First-principles data

crystal; symmetry; case; theory; surface energy per unit area [J/m^2]
monoclinic Ge2STe; No. 8; (010)-oriented surface, 4.0-Å-thick slab; PET-OMat-S (machine-learned potential); 0.18